Calculated properties

At the ωB97M-V//ωB97X-D3(BJ) level, gaseous RuO (name: ruthenium monoxide) shows a ΔE for anion relaxation from the neutral equilibrium structure of -0.01 eV.
According to ωB97M-V//ωB97X-D3(BJ), gaseous GeCl(NMe2)2 (name: chlorobis(dimethylamido)germanium) has a ΔE for anion relaxation from the neutral equilibrium structure of -0.78 eV.
According to ωB97M-V//ωB97X-D3(BJ), gaseous RuBr3 (name: ruthenium tribromide) has a ΔE for anion relaxation from the neutral equilibrium structure of -0.69 eV.
According to ωB97M-V//ωB97X-D3(BJ), gaseous ZrOCl (name: chlorooxozirconium) (remark: spin-contaminated) has a ΔE for anion relaxation from the neutral equilibrium structure of -0.05 eV.
According to ωB97M-V//ωB97X-D3(BJ), gaseous TaEtCl3 (name: trichloro(ethyl)tantalum) (remark: a ground state's spin is unsure) has a ΔE for anion relaxation from the neutral equilibrium structure of -0.28 eV.
At the ωB97M-V//ωB97X-D3(BJ) level, gaseous CrO3 (name: chromium trioxide) shows a ΔE for anion relaxation from the neutral equilibrium structure of -0.27 eV.
According to ωB97M-V//ωB97X-D3(BJ), gaseous CoH (name: cobalt monohydride) (remark: a ground state's spin is unsure) has a ΔE for anion relaxation from the neutral equilibrium structure of -0.02 eV.
According to ωB97M-V//ωB97X-D3(BJ), gaseous MoO2Cl(OiPr) (name: chloro(isopropoxo)dioxomolybdenum) has a ΔE for anion relaxation from the neutral equilibrium structure of -0.92 eV.
According to ωB97M-V//ωB97X-D3(BJ), gaseous TiCl(NH3) (name: amminechlorotitanium) (remark: a ground state's spin is unsure; spin-contaminated) has a ΔE for anion relaxation from the neutral equilibrium structure of -0.03 eV.
According to ωB97M-V//ωB97X-D3(BJ), gaseous Mo(NtBu)H (name: (tert-butylimido)hydridomolybdenum) (remark: a ground state's spin is unsure) has a ΔE for anion relaxation from the neutral equilibrium structure of -0.04 eV.
At the ωB97M-V//ωB97X-D3(BJ) level, gaseous ZrCl(OMe) (name: chloro(methoxo)zirconium) (remark: a ground state's spin is unsure) shows a ΔE for anion relaxation from the neutral equilibrium structure of -0.13 eV.
According to ωB97M-V//ωB97X-D3(BJ), gaseous Ta(OH) (name: hydroxotantalum) has a ΔE for anion relaxation from the neutral equilibrium structure of -0.27 eV.